Simulation summary

[DFT (r2SCAN)] Nb2NiGe in P21/m, no. 11: K = 189 GPa
[DFT (r2SCAN)] Ho5Rh3 in P63/mcm, no. 193: K = 82.7 GPa
[DFT (r2SCAN)] BaSrCa2In2 in P-3m1: K = 16.2 GPa
[r2SCAN+rVV10] La5Ge2Bi2 in Cmce, no. 64: K = 48.8 GPa
[DFT (r2SCAN)] Ni5In3 in Cmmm, no. 65: K = 150 GPa
[DFT (r2SCAN)] Sc2HfZr4 in R3m: K = 82.8 GPa
[DFT (r2SCAN)] CdSiAsP in I212121, no. 24: K = 75.1 GPa
[DFT (r2SCAN)] TiTaNi in Fmmm, no. 69: K = 180 GPa
[DFT (r2SCAN)] Ag2S in Cmcm, no. 63: K = 25.2 GPa
[DFT (r2SCAN)] Ba5Bi3O11 in Amm2, no. 38: K = 72.7 GPa
[DFT (r2SCAN)] Hf4TiPd in P4/mmm, no. 123: K = 103 GPa
[DFT (r2SCAN)] Sr3Ag in Pnma, no. 62: K = 16.1 GPa